DFT results

compound & space group & system & functional & remark & result & expt. \\
\hline
GaBNSb & P3m1 & +1.2% biaxial strain in the (0001) plane & rSCAN & - & average DOS within approximately ±0.2 eV of the Fermi level 0.117 states/eV per atom & - \\
PbGeSi & C2/m, no. 12 & at the lattice parameters of SnGeSi & SOGGA & - & average DOS within approximately ±0.2 eV of the Fermi level 0.131 states/eV per atom & - \\
AgTi₆Ge & P6̄m2, no. 187 & - & PBEsol & doubtful: the average over energy may be far from the value at the Fermi level itself, and can even change the other way & average DOS within approximately ±0.2 eV of the Fermi level 1.117 states/eV per atom & - \\
InCu₄Sc & F4̄3m, no. 216 & uniaxial ε_[001] = +2.4%, ε⊥ = 0 & OFR2 & - & average DOS within approximately ±0.2 eV of the Fermi level 0.110 states/eV per atom; strain energy 4.361 meV per atom; uniaxial normal stress (compression negative) 4.558 GPa & - \\
PtAl4Sn & P4/mmm & - & mBEEF & - & average DOS within approximately ±0.2 eV of the Fermi level 0.265 states/eV per atom & - \\
CuPtRuTa & Pmmm, no. 47 & - & LDA (VWN) & - & average DOS within approximately ±0.2 eV of the Fermi level 0.187 states/eV per atom; average electron speed at the Fermi level 5.032 10⁵ m/s & - \\
Re3S3SeTe2 & Cm & - & LDA & - & average DOS within approximately ±0.2 eV of the Fermi level 0.583 states/eV per atom; largest atomic spin magnetic moment 0.000 μ_B & - \\
corundum-type V2O3 & R-3c & +0.8% uniaxial strain along [0001] & r2SCAN+rVV10 & - & average DOS within approximately ±0.2 eV of the Fermi level 0.506 states/eV per atom; spin polarisation of the electronic states near the Fermi level 100 %; largest atomic spin magnetic moment 1.658 μ_B & unstrained V2O3 (R-3c): ordered moment 1.2 μB (for V) \\
Fe₂Ca₃O₅ & Immm, no. 71 & - & PBEsol & - & average DOS within approximately ±0.2 eV of the Fermi level 0.391 states/eV per atom; spin polarisation of the electronic states near the Fermi level -66.21 % & - \\
LiAu₃Hf₂ & P4mm, no. 99 & - & HSE06 & - & average DOS within approximately ±0.2 eV of the Fermi level 0.372 states/eV per atom & - \\
GaZn₂Lu₃ & P4/mmm, no. 123 & - & r2SCAN+D3(BJ)-ATM & - & average DOS within approximately ±0.2 eV of the Fermi level 0.624 states/eV per atom & - \\
CaZnSi & P63/mmc & - & vdW-DF3-opt1 & - & average DOS within approximately ±0.2 eV of the Fermi level 0.249 states/eV per atom & - \\
CuNiZn & Imma, no. 74 & at the lattice parameters of MgNiCu & HSE06 & - & average DOS within approximately ±0.2 eV of the Fermi level 0.329 states/eV per atom & - \\
Al₂In₆O & Fm3̄m, no. 225 & at the lattice parameters of Sc₆Al₂O & r2SCAN+rVV10 & doubtful & average DOS within approximately ±0.2 eV of the Fermi level 0.380 states/eV per atom & - \\
GaTiMg₂ & P4/mmm, no. 123 & - & vdW-DF3-opt2 & - & average DOS within approximately ±0.2 eV of the Fermi level 0.594 states/eV per atom; average electron speed at the Fermi level 3.518 10⁵ m/s & - \\
InZnY₂ & Fm3̄m, no. 225 & - & HSE06 & - & average DOS within approximately ±0.2 eV of the Fermi level 0.517 states/eV per atom; average electron speed at the Fermi level 4.644 10⁵ m/s & - \\
Sn₄AgCo₂ & R3̄m, no. 166 & - & r2SCAN-L & - & average DOS within approximately ±0.2 eV of the Fermi level 0.558 states/eV per atom & - \\
PdRh₂Mg₆ & P3̄m1, no. 164 & - & LDA & - & average DOS within approximately ±0.2 eV of the Fermi level 0.294 states/eV per atom & - \\
PbSnIn₈ & C2/m, no. 12 & -2.4% biaxial strain parallel to (010) & HSE06 & - & average DOS within approximately ±0.2 eV of the Fermi level 0.416 states/eV per atom; mean in-plane stress σ∥ (positive = tensile) -0.541 GPa & - \\
CuScMg₂ & I4/mmm, no. 139 & - & PBEsol & - & average DOS within approximately ±0.2 eV of the Fermi level 0.722 states/eV per atom; polycrystalline shear modulus in the Voigt-Reuss-Hill approximation 30.76 GPa; Young's modulus (Voigt–Reuss–Hill average) 78.27 GPa; elastic stiffness coefficient c11 93.18 GPa; elastic stiffness coefficient c12 34.29 GPa; elastic stiffness coefficient c13 48.19 GPa & - \\
Ga₄Ti₂Ca & I4/mmm, no. 139 & - & PBEsol & doubtful: the average over energy may be far from the value at the Fermi level itself, and can even change the other way & average DOS within approximately ±0.2 eV of the Fermi level 0.782 states/eV per atom & - \\
SrLaPt2P2 & P-3m1 & - & vdW-DF-cx & - & average DOS within approximately ±0.2 eV of the Fermi level 0.219 states/eV per atom & - \\
Cu₂BaAs₂ & P4/nmm, no. 129 & sheared by +1.2% between the [001] and [100] axes & PBEsol & - & average DOS within approximately ±0.2 eV of the Fermi level 0.382 states/eV per atom; strain energy 0.550 meV per atom; τ 0.756 GPa & - \\
AgIrY₂C & P4/mmm, no. 123 & - & r2SCAN & - & average DOS within approximately ±0.2 eV of the Fermi level 0.285 states/eV per atom; intraband plasma frequency ωp (isotropic average) 3.943 eV; in-plane Drude plasma frequency 3.813 eV; c-axis Drude plasma frequency 4.192 eV; direction-averaged resistivity scaling figure of merit (ρ0λ) 20.74 10⁻¹⁶ Ω m²; in-plane ρλ product 22.59 10⁻¹⁶ Ω m² & - \\
ZnNiPdCa₂ & Imm2, no. 44 & +3% biaxial strain parallel to (001) & vdW-DF3-opt1 & - & average DOS within approximately ±0.2 eV of the Fermi level 0.480 states/eV per atom; strain energy 9.946 meV per atom; mean in-plane stress σ∥ (positive = tensile) 2.979 GPa & - \\
CuSrP & P6̄m2, no. 187 & - & HSE06 & - & average DOS within approximately ±0.2 eV of the Fermi level 0.061 states/eV per atom & - \\
GaCd₂AuO₄ & I4̄2m, no. 121 & - & PBEsol & - & average DOS within approximately ±0.2 eV of the Fermi level 0.339 states/eV per atom & - \\
Al₂Co₃Nb & P4/mmm, no. 123 & external pressure of 20 GPa & LDA & - & average DOS within approximately ±0.2 eV of the Fermi level 0.463 states/eV per atom & - \\
FeMn₂Nb₃ & P4/mmm, no. 123 & - & r2SCAN & - & average DOS within approximately ±0.2 eV of the Fermi level 0.582 states/eV per atom; spin polarisation of the electronic states near the Fermi level 45.76 %; polycrystalline shear modulus in the Voigt-Reuss-Hill approximation 86.07 GPa; Young's modulus (Voigt–Reuss–Hill average) 227.5 GPa; elastic stiffness coefficient c11 391.8 GPa; elastic stiffness coefficient c12 120.0 GPa & - \\
V2Pt3Zn & P4/mmm & -0.75% uniaxial strain along [001] & r2SCAN & - & average DOS within approximately ±0.2 eV of the Fermi level 0.574 states/eV per atom; strain energy 0.630 meV per atom; uniaxial normal stress (compression negative) -1.868 GPa & - \\
In₂ZnSc & P4/mmm, no. 123 & - & rMS-RPBEl & - & average DOS within approximately ±0.2 eV of the Fermi level 0.319 states/eV per atom; average electron speed at the Fermi level 8.264 10⁵ m/s & - \\
B2 GaCo & Pm3̄m, no. 221 & - & SCAN & - & average DOS within approximately ±0.2 eV of the Fermi level 0.594 states/eV per atom; average electron speed at the Fermi level 2.552 10⁵ m/s & - \\